compound; space group; functional; remark; excess of the smallest direct bandgap over the fundamental bandgap at the DD-r2SCANH level [eV]
Ca₄SnSe₄S; C2/m, monoclinic; DD-r²SCANH with spin-orbit coupling; -; 0.28
Be3Se2S; Imm2; DD-r²SCANH with spin-orbit coupling; -; 0.26
Pb₂Y₂O₇; Fd3̄m, cubic; DD-r²SCANH with spin-orbit coupling; -; 0.00
AgCuBeSiTe₄; I4̄, tetragonal; DD-r²SCANH with spin-orbit coupling; -; 0.25
Ba2Ca3Si2N6; C2/m; DD-r²SCANH with spin-orbit coupling; -; 0.29
normal spinel MgAl₂O₄; -; DD-r²SCANH; -; 0.01
RuTeSe; Pbca, orthorhombic; DD-r²SCANH with spin-orbit coupling; -; 0.09
NaNd₃SiS₇; P6₃, hexagonal; DD-r²SCANH; 4f levels left out; 0.16
BaPbZr₂O₆; R3, rhombohedral; DD-r²SCANH with spin-orbit coupling; -; 0.31
Cs2TeO4; Pnma; DD-r²SCANH with spin-orbit coupling; -; 0.00
Li₂MgBr₄; Fmmm, orthorhombic; DD-r²SCANH with spin-orbit coupling; -; 0.05
KNa2Cu3P2; R-3m; DD-r²SCANH with spin-orbit coupling; -; 0.00
Ca₃(PO₄)₂; R3̄, rhombohedral; DD-r²SCANH; -; 0.05
Sr3Ag2S4; R-3m; DD-r²SCANH with spin-orbit coupling; -; 0.00
YZnF₅; C2/c, monoclinic; DD-r²SCANH with spin-orbit coupling; -; 0.00
TlCl₃; Pnnm, orthorhombic; DD-r²SCANH with spin-orbit coupling; -; 0.03